At the rev-vdW-DF2 level, the band of the Si-Ge stretch of GeH3 bonded to Si (mixed with the motion of the slab's own bonds; one mode per cell) at the reacting site after the step GeH4(g) → GeH3* + H* (at the two atoms of one dimer (bare Si and bare Si)) on clean (2 × 1) Si(001) surface (cell area 2.4 nm²) (remark: the product may have lower forms) shows an average length of the stretching bonds of 2.399 Å.
At the ωB97M-V//ωB97X-D3(BJ) level, an intermediate in the gas-phase exchange of ligands between RuHF4 and BH3 to give RuH2F3 and BH2F (quartet, with both the old and the new bonds) (remark: not checked against measurements) shows a 298 K enthalpy referenced to the isolated reactants of -82.8 kJ mol⁻¹.
At the r²SCAN+rVV10 level, the band of the O-H stretch of hydrogen-bonded OH bonded to Si (the lower in wavenumber of 2 such; one mode per cell) at the reacting site before the step O-H* + Si(nPr)(OMe)3 → O-Si(OMe)3* + C3H8 on a-SiO2 with 4.1 surface OH sites per nm² (cell area 1.5 nm²) (remark: not checked against measurements; one small patch, and a learned potential made the glass) shows an integrated IR absorption intensity per cell, polarised along the surface normal of 0.1 km/mol.
At the rev-vdW-DF2 level, CH3OH* decomposition to CH3O* and H* on the (211) face of iridium carrying 1.6 acetylacetonate groups per square nanometer (1.82 nm² cell, acac: acetylacetonate) (remark: this method missed its lab check on clean surfaces' barriers; the layer has a lower arrangement that the search missed; the barrier may be too high, as the path starts above the reactants' lowest state; the search may have missed a lower arrangement of the layer; the clean surface's cell may differ in width) shows a change in transition-state energy from the clean surface, with both energies relative to the gas of 0.16 eV.
At the rev-vdW-DF2 level, the step Ti(CH3C(CH3)O)* → Ti* + CH3C(CH3)O* on the Si/Ti-terminated Ti5Si3(0001) surface shows a Ti-O bond length in the transition state (breaking bond) of 3.75 Å, a TS imaginary mode frequency with a frozen slab (absolute value) of 117 cm⁻¹, a q_Bader(ads) at the TS of -0.17 e and a ΔE_ZPE‡ for the forward reaction of 0.00 eV.
At the RPBE level, the (11-22) symmetric tilt boundary of hcp ruthenium with tilt axis [1-100] (elongated normal to the grain boundary at 0 K with transverse dimensions constrained, 44-site bicrystal of least width 4.7 Å, boundaries separated by 13 Å, 450 eV plane-wave cutoff, strain based on the clean bicrystal's length, positive values tensile) shows a tensile stress at 0% strain of -0.1 GPa, a tensile stress at 3% strain of 13.7 GPa, a tensile stress at 6% strain of 24.0 GPa, a tensile stress at 9% strain of 31.4 GPa and a tensile stress at 12% strain of 33.1 GPa.
According to HISS, oxygen-site carbon in m-zirconia (O site, CN = 3 (Zr), d_avg = 2.09 Å, M = 2 μB (q = +2), 1 μB (q = +1), metastable at q = +1) (remark: one charge is never the lowest (negative U); the spin is unsure; such values missed their lab check) has a Franck–Condon relaxation energy in charge state +2 after a vertical transition from charge state +1 of 1.16 eV, a Huang–Rhys factor in charge state +2, starting from the geometry of charge state +1 of 24, an effective vibrational energy ħΩ of the charge +2 state along the +2/+1 configuration coordinate of 44 meV, a Franck–Condon relaxation energy in charge state +1 after a vertical transition from charge state +2 of 1.11 eV, a Huang–Rhys factor in charge state +1, starting from the geometry of charge state +2 of 23 and an effective vibrational energy ħΩ of the charge +1 state along the +2/+1 configuration coordinate of 42 meV.
According to optB88-vdW//rev-vdW-DF2, the reaction Al(C2H5)(acac)* → Al(acac)* + C2H5* on Al-terminated Ni2Al3(10-11) (acac: acetylacetonate) (remark: this method puts whole depositions too far uphill) has a Δ_rE for separately adsorbed species of 0.27 eV.
At the PBEsol ΔSCF on r²SCAN+rVV10 geometries level, a Ge atom (in GeH3; bonded to 3 H, and to N of the surface) of reacted GeH4 (split into GeH3 (on N and Si) and H (on Si)) on clean β-Si3N4(0001) slab (surface concentration Γ = 0.67 nm⁻²) (remark: its lab check passed, but had no case like this; the surface is metastable, as it has a lower form; a 3p hole stands in for the 3d one; other products may be lower) shows a binding energy E_b of the germanium 3d5/2 level with respect to the vacuum level of the surface without adsorbates (calibrated to one measured line) of 37.16 eV.
According to r²SCAN+rVV10, a C atom (in C6O6W; bonded to O and W, and to N of the surface) of reacted W(CO)6 (turned into C6H2NO6W (with NH2 from the slab, on Hf)) on aminated m-HfO2(001) surface with bridging NH2 and bridging OH coverages of 3.8 and 3.8 nm⁻², respectively (surface concentration Γ = 0.95 nm⁻²) (remark: the surface is metastable, as it has a lower form; other products may be lower) has a carbon–oxygen bond length of 1.31 Å, a carbon–tungsten bond length of 2.25 Å, a C–N bond length to the surface of 1.33 Å and a vertical offset Δz from the highest non-H atom of the pre-adsorption surface of 1.2 Å.
According to harmonic transition-state theory on r²SCAN+rVV10//rev-vdW-DF2, the reaction NiCp(NO)* → Ni(Cp)* + NO* on Si-terminated NiSi2(111) precovered with 7.8 H per nm² (surface cell area 1.15 nm²) (remark: the same calculation in rev-vdW-DF2 missed its lab check on clean surfaces' barriers; the layer rearranges into a higher form than its reference, and a lower one may exist; may be too fast, as any rise to the separated fragments isn't counted) has a log10 of the forward rate coefficient in s⁻¹ at 200 °C of 6.2, a log10 of the forward rate coefficient in s⁻¹ at 300 °C of 7.3, a log10 of the forward rate coefficient in s⁻¹ at 400 °C of 8.1 and a common logarithm of the reaction probability per surface collision from the gas phase at 300 °C, layer blocking not included of -4.5.
At the B3LYP-D4/C-PCM level, the second transition state in the aqueous cleavage of the Si-C bond of SiF3-CH2Cl (a cluster model of a low-k film, as made or after a plasma) by acid hydrolysis with H3O⁺ (3 further explicit waters, etchant at 1 mol/L, associative path; at this point: Si-O forms, Si-C breaks and H transfer) shows a Si-C bond distance (bond to the leaving group) of 2.122 Å, a magnitude of the imaginary frequency ν‡ of 1244 cm⁻¹, a d(Si–O) of the forming bond of 3.093 Å and a forming bond–leaving group bond angle of 56 deg.